- BaLaCu2Bi2 [P-3m1]: HSE06 lowest ω_opt(Γ) (< 0 if imaginary) 58.25 cm^-1